* InCl3 adsorbed on bare Cu(111), coverage 1.14 per nm², intact: r2SCAN+rVV10 (remark: at best metastable, as a reacted form is lower in r2SCAN+rVV10) min. d(In–Cu), adsorbate In to surface Cu 2.63 Å, min. d(Cl–Cu), adsorbate Cl to surface Cu 2.52 Å, largest In-Cl bond length change upon adsorption 0.205 Å